We ran TASK on tetragonal plutonium diselenide (PuSe2) in No. 129 and found that its near-Fermi-level density of states (DOS, window half-width ≈ 0.2 eV) is 0.906 states/eV per atom, its spin polarization P close to the Fermi level is 86.34 % and its maximum local spin moment is 5.177 μB.
When cubic cadmium oxide (CdO) in No. 225 is calculated with PBEsol, the near-Fermi-level density of states (DOS, window half-width ≈ 0.2 eV) is 0.236 states/eV per atom and the average band velocity magnitude at EF is 2.310 10⁵ m/s.
When orthorhombic IrRh4Mo3 in No. 35 is calculated with vdW-DF-cx, the near-Fermi-level density of states (DOS, window half-width ≈ 0.2 eV) is 0.965 states/eV per atom.
We ran LDA on trigonal WZrSe2Te2 in No. 164 and found that its near-Fermi-level density of states (DOS, window half-width ≈ 0.2 eV) is 0.495 states/eV per atom.
When La2Rh4PdBi3 in P-4m2 is calculated with N12, the near-Fermi-level density of states (DOS, window half-width ≈ 0.2 eV) is 0.478 states/eV per atom.
When rhombohedral Ti2Te3 in No. 148 is calculated with PBEsol, the near-Fermi-level density of states (DOS, window half-width ≈ 0.2 eV) is 0.678 states/eV per atom.
When orthorhombic Ni2Te in No. 63 is calculated with HSE06, the near-Fermi-level density of states (DOS, window half-width ≈ 0.2 eV) is 0.549 states/eV per atom.
When hexagonal Al2PtHf6 in No. 189 (uniaxial strain ε = +1.6% along [1-100]) is calculated with LDA, the near-Fermi-level density of states (DOS, window half-width ≈ 0.2 eV) is 0.904 states/eV per atom.
We ran r2SCAN+D3(BJ)-ATM+SOC on orthorhombic Mo2W3Ta3 in No. 71 and found that its near-Fermi-level density of states (DOS, window half-width ≈ 0.2 eV) is 0.460 states/eV per atom.
When tetragonal Pt3Zr2 in No. 139 is calculated with PBEsol, the near-Fermi-level density of states (DOS, window half-width ≈ 0.2 eV) is 0.509 states/eV per atom.
When hexagonal CoPu2 in No. 189 (biaxial ε∥ = +2.4%, (0001) plane) is calculated with PBEsol, the near-Fermi-level density of states (DOS, window half-width ≈ 0.2 eV) is 3.556 states/eV per atom, the spin polarization P close to the Fermi level is 70.38 %, the maximum local spin moment is 4.811 μB, the strain energy is 3.026 meV atom⁻¹ and the avg. in-plane stress (+ = tension) is 0.634 GPa.
We ran PBEsol on orthorhombic Al6CuRu2 in No. 71 and found that its near-Fermi-level density of states (DOS, window half-width ≈ 0.2 eV) is 0.514 states/eV per atom.
We ran LDA on monoclinic Ti2Zr2C3 in No. 12 and found that its near-Fermi-level density of states (DOS, window half-width ≈ 0.2 eV) is 0.457 states/eV per atom.
When tetragonal In4AuPd5 in No. 123 (biaxial ε∥ = +1%, (100) plane) is calculated with MS-B86bl, the near-Fermi-level density of states (DOS, window half-width ≈ 0.2 eV) is 0.345 states/eV per atom.
When hexagonal AlHf4C2Te in No. 187 is calculated with PBEsol, the near-Fermi-level density of states (DOS, window half-width ≈ 0.2 eV) is 0.209 states/eV per atom.
We ran mBEEF on tetragonal In3AgNd in No. 107 and found that its near-Fermi-level density of states (DOS, window half-width ≈ 0.2 eV) is 0.788 states/eV per atom, its spin polarization P close to the Fermi level is 57.15 % and its maximum local spin moment is 3.254 μB.
When orthorhombic Ti5CuNi2 in No. 44 is calculated with HSE03, the near-Fermi-level density of states (DOS, window half-width ≈ 0.2 eV) is 0.990 states/eV per atom.
We ran WC on trigonal MoTaSi2C4 in No. 156 (P = 6 GPa) and found that its near-Fermi-level density of states (DOS, window half-width ≈ 0.2 eV) is 0.387 states/eV per atom.
When tetragonal AgRhMg5 in No. 123 is calculated with HSE06, the near-Fermi-level density of states (DOS, window half-width ≈ 0.2 eV) is 0.335 states/eV per atom, the arithmetic mean of the Voigt and Reuss shear moduli is 21.81 GPa, the isotropic Young's modulus in the Voigt–Reuss–Hill (VRH) scheme is 58.05 GPa, the elastic stiffness constant C11 is 97.92 GPa, the elastic stiffness constant C12 is 29.71 GPa and the elastic stiffness constant C13 is 46.78 GPa.
When tetragonal Cu2LiMg3 in No. 123 is calculated with WC, the near-Fermi-level density of states (DOS, window half-width ≈ 0.2 eV) is 0.346 states/eV per atom.
We ran r2SCAN+rVV10 on hexagonal Nb3Se2Te4 in No. 187 and found that its near-Fermi-level density of states (DOS, window half-width ≈ 0.2 eV) is 0.997 states/eV per atom.
We ran PBEsol+SOC on hexagonal Cu2ZrSb in No. 194 and found that its near-Fermi-level density of states (DOS, window half-width ≈ 0.2 eV) is 0.589 states/eV per atom.
When monoclinic CuNi2Se6 in No. 12 (uniaxial strain ε = +2% along [010]) is calculated with PBEsol, the near-Fermi-level density of states (DOS, window half-width ≈ 0.2 eV) is 0.562 states/eV per atom.
We ran HSE06 on cubic NiPtBa2S6 in No. 225 (P = 2 GPa) and found that its near-Fermi-level density of states (DOS, window half-width ≈ 0.2 eV) is 0.649 states/eV per atom.